Calculated properties

ZrRuFeSn [F-43m], +2.4% strain along the [110] axis, no transverse cell relaxation / r2SCAN / wavenumber of the lowest-lying optical phonon at the Brillouin zone centre (negative if imaginary): 177.2 1/cm
Ge3Si7 [R3m], -0.75% isotropic strain within the (0001) plane / r2SCAN / wavenumber of the lowest-lying optical phonon at the Brillouin zone centre (negative if imaginary): 65.80 1/cm
Ga5N3As2 [R3m], in the unit cell of Ga5N3P2 / PET-OMat-S (machine-learned potential) / wavenumber of the lowest-lying optical phonon at the Brillouin zone centre (negative if imaginary): 46.21 1/cm
Ge5Sn3 [P-4m2] / r2SCAN / wavenumber of the lowest-lying optical phonon at the Brillouin zone centre (negative if imaginary): 39.99 1/cm / average lattice thermal conductivity at 300 K: 14.56 W m-1 K-1 / κL (⊥ c, 300 K): 16.53 W m-1 K-1 / directionally averaged lattice thermal conductivity at 300 K without isotope scattering: 15.53 W m-1 K-1
K2RuO2F [P-3m1] / PET-OMat-S (machine-learned potential) / wavenumber of the lowest-lying optical phonon at the Brillouin zone centre (negative if imaginary): 89.38 1/cm
Lu2AlSn3O6 [C2/m], on the lattice of Lu2ScSn3O6 / PBEsol / wavenumber of the lowest-lying optical phonon at the Brillouin zone centre (negative if imaginary): 46.45 1/cm
MgCdZn2Se2S2 [C2] / HSE06 / wavenumber of the lowest-lying optical phonon at the Brillouin zone centre (negative if imaginary): 68.96 1/cm
WMoS4 [P-6m2], -1% strain applied along the [11-20] axis / r²SCAN+D3(BJ) / wavenumber of the lowest-lying optical phonon at the Brillouin zone centre (negative if imaginary): 29.32 1/cm